{"compound": "non-crystalline SiO2 of normal mass density from a bond-switching simulation", "system": "one CO molecule, at one cell's bottleneck, in a ring of 10 Si and 10 O atoms, centred 2.5 Å from the nearest atom of the undisturbed glass, closest contact O to O 2.68 Å, at the transition state", "method": "r2SCAN+rVV10", "remark": "the glass is a bond-switching model", "q_Bader(molecule) [e]": -0.02, "intramolecular bond distance [angstrom]": 1.138, "max. atomic displ. (host atoms) [angstrom]": 0.19, "glass-network distortion energy ΔE_dist [eV]": 0.12}